ωB97X-D3(BJ) gives the pre-reactive complex for the protonolysis reaction WO(OH)Cl3 + H2O → WO(OH)2Cl2 + HCl in the gas phase (2S+1 = 1) a W–Cl separation for the bond that undergoes scission in the reaction of 2.32 Å, a tungsten-chlorine bond order from Mayer analysis for the bond that the reaction breaks of 1.01, a H–O separation for the bond that undergoes scission in the reaction of 0.97 Å, a hydrogen-oxygen bond order from Mayer analysis for the bond that the reaction breaks of 0.95, a W-O bond distance (bond that forms during the reaction) of 2.45 Å and a MBO(W–O) for the bond formed during the reaction of 0.26.
PBEsol ΔSCF on r²SCAN+rVV10 geometries gives a Zn atom (bonded to 2 C, and to 2 Si and 2 Ti of the surface) of intact adsorbed ZnMe2 on clean (001) face of TiSi2 in the C54 structure (coverage = 0.64/nm2) (remark: its lab check passed, but had no case like this; the thin slab distorts; the surface is metastable, as it has a lower form; its calibration, in a metal, may not carry over) a Zn 2p3/2 binding energy (referenced to the Fermi level, calibrated to one measured line) of 1021.58 eV.
RPBE ΔSCF on r²SCAN+rVV10 geometries gives a C atom (in C4H10AlO; bonded to H, O and 2 C) of the adsorbed product of the step AlMe2(OiPr) → AlMe(OiPr)* + Me* on pristine Al(111) (coverage = 0.91/nm2) (remark: its lab check passed, but had no case like this; the product may have lower forms) a C 1s binding energy (referenced to the Fermi level, calibrated to one measured line) of 286.80 eV.
DFT-PBEsol predicts that C diffusion along the Σ9 (111)/(-1-15)[1-10] asymmetric tilt grain boundary in fcc Cu (remark: the same calculation in r2SCAN missed its lab check; metastable, as the host can rebuild around the defect) has an Ea along [1-10], with any defect formation energy included of 0.44 eV, an Ea along [11-2], with any defect formation energy included of 1.77 eV, a minimum activation energy over directions, referenced to bulk diffusion of -0.76 eV and a Qgb − Qv + E_seg (minimum over directions, E_seg < 0 for segregation) of -1.46 eV.
RPBE//r²SCAN+rVV10 gives the reaction Hf(NEtMe)4 → Hf(NEtMe)3* + NEtMe* (dissociative adsorption) on bare α-quartz SiO2(0001), closed by siloxane bridges (1.44 nm² supercell) (remark: r2SCAN+rVV10 missed its lab check on barriers; another bond may react more easily; may be largely strain) a reverse reaction barrier of 0.14 eV.
PBEsol on HSE06 geometries predicts that a tungsten substitutional on hafnium adjacent to an aluminum substitutional on zirconium in ordered Hf0.5Zr0.5O2 [Pc, monoclinic] (polar orthorhombic phase, Hf and Zr in alternate (001) planes, charge 0, spin 1/2, about C1 symmetry, nucleus: Al with 5 O at 1.81 to 2.06 Å, part of the defect, 3.86 Å from the atom with the most spin) (remark: the isotropic part lacks core polarization) has a ²⁷Al isotropic hyperfine coupling constant of 0.22 MHz and a ²⁷Al anisotropic hyperfine constant b (A∥ = a + 2b) of 0.32 MHz.
binary-encounter-Bethe (BEB) theory on G0W0 levels//ωB97X-D3(BJ) predicts that gaseous CHF2CF2CHF2 (name: 1,1,2,2,3,3-hexafluoropropane) (remark: not checked against measurements) has a ⟨σ_ion v⟩ for Maxwellian electrons at kT_e = 2 eV of 2.7e-17 m³/s, a ⟨σ_ion v⟩ for Maxwellian electrons at kT_e = 3 eV of 4.6e-16 m³/s, a ⟨σ_ion v⟩ for Maxwellian electrons at kT_e = 5 eV of 5.5e-15 m³/s and a ⟨σ_ion v⟩ for Maxwellian electrons at kT_e = 10 eV of 4.7e-14 m³/s.
r²SCAN+rVV10 predicts that a shorted capacitor of polar (Pca21) HfO2 (001) between W(110) electrodes (8 cation planes thick, bcc W strained to fit the film, abrupt single-domain model, polarization counted from cubic fluorite, with 1 O added for each outermost cation at its top interface, polarized toward the top interface, planes counted from the interface that the polarization points away from) (remark: not checked against measurements) has a cation ⟨q_Bader⟩ in cation layer 1 of 2.43 e, a cation ⟨q_Bader⟩ in cation layer 2 of 2.65 e, a cation ⟨q_Bader⟩ in cation layer 3 of 2.66 e, a cation ⟨q_Bader⟩ in cation layer 4 of 2.65 e, a cation ⟨q_Bader⟩ in cation layer 5 of 2.66 e and a cation ⟨q_Bader⟩ in cation layer 6 of 2.65 e.
DD-PBE0 on HSE06 geometries gives a rhodium interstitial defect in GaN (charge +2, spin 1/2, about Cs symmetry, nucleus: Rh with 6 N at 2.15 to 2.41 Å and 6 Ga at 2.29 to 2.72 Å, part of the defect and with the most spin) (remark: transition-metal guests' couplings missed their lab check; the orbital term is left out, and may be large) an isotropic hyperfine constant a_iso of rhodium-103 of 35.0 MHz and an anisotropic ¹⁰³Rh hyperfine constant b (A∥ = a + 2b) of -21.2 MHz.
HSE06 on r²SCAN geometries gives an O atom (bonded to 1 In, 1 Ga and 1 Zn; 2.90 Å from the defect) at an O vacancy holding two H (charge 0; as two H on metals; the missing O was bonded to 1 In, 1 Ga and 1 Zn; nearest metals Ga at 1.7 Å, Zn at 2.1 Å, In at 2.2 Å, Zn at 3.4 Å and Ga at 3.5 Å) in amorphous indium gallium zinc oxide with an atomic ratio of In:Ga:Zn = 2:1:2 (remark: such values missed their lab check; a learned potential made the glass) a ¹⁷O quadrupole coupling constant (C_Q) of 4.73 MHz.
r²SCAN+rVV10 gives the reaction N-H* + AlH3(NMe3) → N-AlH2(NMe3)* + H2 (first ligand exchange) on β-Si3N4(0001) slab with 6.0 NH2 and 6.0 NH surface sites per nm² (cell area 1.50 nm²) (remark: not checked against measurements) an E(pre-reaction complex) − E(surface) − E(gas-phase reactant) of -0.84 eV, a final-state energy with the by-product desorbed, referenced to the isolated reactants of -1.13 eV, an energy change on going from infinitely separated reactants to surface-bound products, before any desorb of -1.18 eV and an energy cost of releasing the product molecule from the surface into the gas phase of 0.05 eV.
LAK on r²SCAN geometries predicts that an In atom (bonded to 6 O at 2.05 to 2.44 Å) in amorphous indium gallium zinc oxide with an atomic ratio of In:Ga:Zn = 2:3:1 (undefected host, quenched structure no. 3) (remark: such values missed their lab check, which had only other elements; a learned potential made the glass) has a C_Q (e²qQ/h) of ¹¹⁵In of 309 MHz.
HSE06-D3(BJ)//r²SCAN+rVV10 predicts that the reaction Si2H6(g) → Si2H5* + H* (dissociative adsorption; Si2H5 goes to the Ge atom and H to the B atom) at the two atoms of one dimer (bare Ge and bare B) on clean Ge(001)-(2×1) surface (2.56 nm² supercell) (remark: r2SCAN+rVV10 missed its lab check on barriers; a barrierless path may exist; one fragment hasn't reached its own site; other bonds change too) has a reverse reaction barrier of 0.49 eV.
r²SCAN on HSE06 geometries gives Ge on Zr's site next to Nb on Zr's site in monoclinic ZrO2 [P21/c] (charge 0, spin 1/2, about C1 symmetry, nucleus: O with 3 Zr at 2.10 to 2.22 Å, 2.42 Å from the atom with the most spin) (remark: this charge is never the stable one; in a test radical the isotropic part was over 25% off the all-electron value) a ¹⁷O Fermi contact term of -41.9 MHz and a ¹⁷O dipolar hyperfine coupling T (A∥ = a_iso + 2T) of -9.08 MHz.
DFT-HSE06 predicts that a lanthanum interstitial defect in cubic Y2O3 [Ia-3, cubic] (lowest-energy structure on the migration pathway) (remark: not checked against measurements) has an algebraically smallest eigenvalue of Pij, the elastic dipole tensor, in the +3 charge state with EF at the valence-band edge (positive if the crystal expands) of 16.7 eV, a middle eigenvalue of the elastic dipole tensor, charge state +3, EF at the valence band maximum (positive for lattice expansion) of 17.0 eV and a P1 in the +3 charge state for EF = Ev (elastic dipole principal values ordered P1 ≥ P2 ≥ P3, positive for dilatation of the crystal) of 17.0 eV.
RPBE//rev-vdW-DF2 predicts that the reaction HI* → H* + I* on Ru(0001) precovered with 1.9 (MeCp) per nm² (supercell area of 1.59 nm²) (remark: the clean surface's value is doubtful; the clean surface's cell may differ in width) has a coverage-induced shift of the transition-state energy from its clean-surface value, both relative to the gas phase of 0.33 eV.
LAK on r²SCAN geometries gives InAlP2 in the P-4m2 structure with 3.12% substitution of Al by Cd (3.4×10²⁰ cm⁻³) (ordered alloy, neutral dopants in a periodic supercell, undoped r2SCAN lattice parameters, without SOC) (remark: the same calculation in HSE06 missed its lab check) a calculated bandgap shift upon doping, measured between the host-like band edges of -0.037 eV.
RPBE//rev-vdW-DF2 predicts that the reaction Zr(CH3CH(CH2)CH3)Cl3* → Zr(CH3C(CH2)CH3)Cl3* + H* on Al-terminated D023-ZrAl3(110) (remark: the barrier may be too low, as DFT didn't follow the whole path) has an Ea from the adsorbed reactant of 0.48 eV.
DFT-HSE06 predicts that interstitial O near the Al2O3/Ga-terminated GaAs(001) interface (0.5 Å into the GaAs from interface 2, the lower cation-terminated (001) face of GaAs against Al2O3, bonded to 1 As + 1 Ga at charge 0, bonded to 1 Al + 2 Ga at charge -2) (remark: one site in one model; a metastable level; its depth differs with its charge; this method missed its lab check; includes rebonding) has a vertical CTL from q = -1 to q = -2 with respect to the GaAs VBM of 1.05 eV, a Franck-Condon shift in the final state of the -1 → -2 charge transition of 0.74 eV and a mass-weighted distortion ΔQ (-1/-2) of 7.9 amu^½ Å.
RPBE predicts that an Au adatom on Mo(211) (remark: the same calculation in r2SCAN+rVV10 missed its lab check on metal adatoms) has an E_ads (vs. isolated atom, negative = bound) of -3.373 eV.
DFT-HSE06 predicts that a gallium monovacancy adjacent to a silicon substitutional on gallium in GaAs (lowest-energy configuration for each charge state) has an algebraically smallest eigenvalue of Pij, the elastic dipole tensor, in the -1 charge state with EF at the valence-band edge (positive if the crystal expands) of -12.2 eV, a middle eigenvalue of the elastic dipole tensor, charge state -1, EF at the valence band maximum (positive for lattice expansion) of -6.7 eV and a P1 in the -1 charge state for EF = Ev (elastic dipole principal values ordered P1 ≥ P2 ≥ P3, positive for dilatation of the crystal) of -5.4 eV.
HISS gives a regular Si-Si bond near the interface of SiO2 on Si0.75Ge0.25(001) strained to Si (1.5 Å into the Si0.75Ge0.25 from interface 1) (remark: one site in one model; shallow levels aren't counted) a lowest-energy charge state over the entire Si0.75Ge0.25 bandgap of 0.00 e.
rev-vdW-DF2 predicts that Ni(CH2CHCH2)(CH2CHCH) on the Ni/Si-terminated NiSi(010) surface (b < a < c setting) (remark: this method missed its lab check) has an energy of formation from Ni(s), CH4(g) and H2(g) of 4.31 eV.
CCSD(T)//ωB97X-D3(BJ) gives the gas-phase ion-pair formation e⁻ + HfCp(NMe2) → HfCp⁺ + NMe2⁻ + e⁻ (remark: not checked against measurements; a ground state's spin is unsure) a thermodynamic energy threshold E_thr at 0 K of 9.47 eV.
ωB97M-V/SMD//B3LYP-D4 gives Si-Si bond scission of SiH3-SiH3 by water in aqueous solution (silicon cluster model) (+6 explicit H2O, pure H2O, associative) (remark: this method missed its lab check; the change with temperature is unreliable) a free energy of activation ΔG_act (80 °C, max. rise from reactants or any prior minimum) of 129.0 kJ mol⁻¹, a log₁₀(k_TST/s⁻¹) per bond (pure H₂O, 80 °C) of -6.2, a free energy of activation ΔG_act (160 °C, max. rise from reactants or any prior minimum) of 142.3 kJ mol⁻¹ and a log₁₀(k_TST/s⁻¹) per bond (pure H₂O, 160 °C) of -4.2.
DFT-r2SCAN predicts that zincblende GaN with 16.7% Cr cation substitution (no applied stress, one SQS realization with cell contents Ga40Cr8N48) (remark: not checked against measurements; a structure has almost no gap, so the k-mesh may be too coarse) has an energy above the wurtzite phase of -0.2 meV per formula unit.
r²SCAN on r²SCAN+rVV10 geometries gives 2H-MoSe2 (P63/mmc) with Hf on 4.17% of the Mo sites (6.7×10²⁰ cm⁻³) (bulk layered crystal, periodic array of neutral dopants, at the undoped r2SCAN+rVV10 lattice, no spin-orbit coupling) (remark: not checked against measurements) an energy shift upon doping of the lowest component of the split valence band maximum of -0.546 eV, a weight of the lowest split VBM level in the spectral function of 11 %, an Ev(doped) − Ev(undoped) for the second-lowest sublevel of the split edge of 0.104 eV and a spectral weight carried by the second-lowest component of the split valence band maximum of 87 %.
HSE06 on r²SCAN geometries gives an In atom (neighbours O at 2.04, 2.11, 2.12, 2.14 and 2.28 Å; nearest metal Zn at 3.04 Å; 2.24 Å from the defect) at an O vacancy with one H 2.7 Å away (charge 0; as H on metal; the missing O was bonded to 2 In and 1 Zn; the metals nearest to the vacant site are In at 1.7 Å, Zn at 2.1 Å, In at 2.2 Å, In at 3.1 Å and Zn at 3.7 Å) in a-In-Zn-O (cation ratio In:Zn = 1:1) (remark: not checked against measurements; a learned potential made the glass; this method's Ga and In couplings were 30 to 70% too small in two measured radicals; the isotropic part lacks core polarization; this form is never the stable one in HSE06) an a_iso(¹¹⁵In) of 27.0 MHz, an A_min(¹¹⁵In) (hyperfine principal value of smallest magnitude) of 19.1 MHz, a principal hyperfine parameter Aii of ¹¹⁵In (second largest in magnitude) of 20.0 MHz and an A_max(¹¹⁵In) (hyperfine principal value of largest magnitude) of 42.0 MHz.
r²SCAN+rVV10 gives the surface obtained from clean α-Al2O3(1-102) by exchanging 4.1 O/nm² for 2 Cl apiece (1.22 nm² supercell) (remark: a rebuilt layer, which a real surface needn't reach) a pre-modification mean Bader charge, lifted surface Al bonded to 2 added Cl of 2.58 e and a post-modification mean Bader charge, lifted surface Al bonded to 2 added Cl of 2.53 e.
ωB97M-V/SMD//B3LYP-D4 with no outer waters predicts that the reaction [Cu(H2O)6]²⁺ + C6H8N3O2⁻ ⇌ [Cu(C6H8N3O2)(H2O)4]⁺ + 2 H2O in aqueous solution (ligand, in any protonation state: L-histidinate) (remark: this method missed its lab check; the method's mean absolute error on like measurements is 9.3 log units) has a log10 of the stability constant at 25 °C of 21.3 and a ΔrG° at 25 °C of -121.6 kJ mol⁻¹.
DFT-r2SCAN gives a hydrogen interstitial defect adjacent to a gallium monovacancy in GaSb (defect charge of -2) (remark: such values missed their lab check, which had only other elements; one k-point can split like atoms by about 0.3 eV) an initial-state chemical shift of the antimony 3d binding energy for one atom 2.3 Å from the centre of the defect, referenced to the perfect lattice of -0.17 eV, an initial-state Sb 3d BE shift vs. the perfect crystal (avg. of 3 atoms, 2.6 Å from defect center) of -0.90 eV, an initial-state Ga 2p BE shift vs. the perfect crystal (avg. of 3 atoms, 3.9 Å from defect center) of -0.28 eV, an initial-state Ga 2p BE shift vs. the perfect crystal (avg. of 6 atoms, 4.3 Å from defect center) of -0.48 eV and an initial-state Ga 2p BE shift vs. the perfect crystal (avg. of 3 atoms, 4.7 Å from defect center) of -0.49 eV.
ωB97X-D3(BJ) gives the gas-phase oxidative addition Rh(EtCp)(CO) + H2S → RhH(EtCp)(SH)(CO) a 298 K reaction entropy at 1 bar of -162.6 J/(mol K) and a zero-point vibrational energy contribution to the heat of reaction of 12.0 kJ mol⁻¹.